DFT results

r2SCAN run on CdHP2 in C2/c, no. 15 finished: crystallographic density Dx = 4.08 g/cm3, energy above the lowest-energy combination of other phases = 51 meV per atom, energy of cohesion = 2.65 eV/atom
r2SCAN run on NiRuW2 in P4/mmm, no. 123 finished: crystallographic density Dx = 15.77 g/cm3, energy above the lowest-energy combination of other phases = 70 meV per atom, energy of cohesion = 6.69 eV/atom, total density of states (TDOS) at EF = 0.56 per eV per atom
r2SCAN run on Gd5Sb3Sr2Te4 in I4/mmm, no. 139 finished: crystallographic density Dx = 6.75 g/cm3, energy of cohesion = 4.48 eV/atom, total density of states (TDOS) at EF = 0.331 per eV per atom
r2SCAN run on PrPt4B in P6/mmm finished: crystallographic density Dx = 15.54 g/cm3, energy above the lowest-energy combination of other phases = 2 meV per atom, total density of states (TDOS) at EF = 0.28 per eV per atom
r²SCAN+rVV10 run on In in P4/mmm, no. 123 finished: crystallographic density Dx = 6.95 g/cm3, energy above the lowest-energy combination of other phases = 33 meV per atom, energy of cohesion = 2.61 eV/atom, total density of states (TDOS) at EF = 0.41 per eV per atom [measured: In (body-centered tetragonal, I4/mmm): cohesive energy = 2.6 eV per atom (0 K); In (tetragonal, I4/mmm): density = 7.29 g/cm³ (calculated from X-ray cell)]
r²SCAN+rVV10 run on Se3Si2Te4Zr2 in P-1, no. 2 finished: crystallographic density Dx = 4.73 g/cm3, energy of cohesion = 4.38 eV/atom
r²SCAN+rVV10 run on IrOsS2SbTe in Pca21, no. 29, no spin finished: crystallographic density Dx = 10.41 g/cm3, energy of cohesion = 4.99 eV/atom
r²SCAN+rVV10 run on O6PdS2Sr in P-1, no. 2 finished: crystallographic density Dx = 3.64 g/cm3, energy above the lowest-energy combination of other phases = 128 meV per atom, energy of cohesion = 4.70 eV/atom
r2SCAN run on orthorhombic Ge5Y3 finished: crystallographic density Dx = 6.08 g/cm3, energy above the lowest-energy combination of other phases = 0 meV per atom, energy of cohesion = 4.74 eV/atom, total density of states (TDOS) at EF = 0.35 per eV per atom
r2SCAN run on zircon-type AsO4Sc in I41/amd, no. 141 finished: crystallographic density Dx = 4.41 g/cm3, energy above the lowest-energy combination of other phases = -113 meV per atom, energy of cohesion = 5.48 eV/atom
r2SCAN run on AsSr in P-62m, no. 189 finished: crystallographic density Dx = 4.36 g/cm3, energy above the lowest-energy combination of other phases = -31 meV per atom, energy of cohesion = 3.62 eV/atom
r2SCAN run on β-MoGe2 in I4/mmm finished: crystallographic density Dx = 8.88 g/cm3, energy above the lowest-energy combination of other phases = 47 meV per atom, energy of cohesion = 4.56 eV/atom, total density of states (TDOS) at EF = 0.12 per eV per atom [measured: density = 8.91 g/cm³ (β, MoSi2 type, calculated from X-ray cell)]
PBEsol run on Al6NiSi17Ti12 in Amm2, no. 38 finished: crystallographic density Dx = 4.12 g/cm3, energy above the lowest-energy combination of other phases = 53 meV per atom, total density of states (TDOS) at EF = 0.46 per eV per atom
r²SCAN+rVV10 run on Zn2AsI in I-42d finished: crystallographic density Dx = 5.16 g/cm3, energy above the lowest-energy combination of other phases = 3 meV per atom, energy of cohesion = 2.35 eV/atom
r2SCAN run on Ba2Ga2O5 in Imma, no. 74 finished: crystallographic density Dx = 6.31 g/cm3, energy above the lowest-energy combination of other phases = 100 meV per atom, energy of cohesion = 5.13 eV/atom
r2SCAN run on ordered In0.8Al0.2N in Cm, no. 8 finished: crystallographic density Dx = 6.41 g/cm3, energy above the lowest-energy combination of other phases = 34 meV per atom, energy of cohesion = 4.08 eV/atom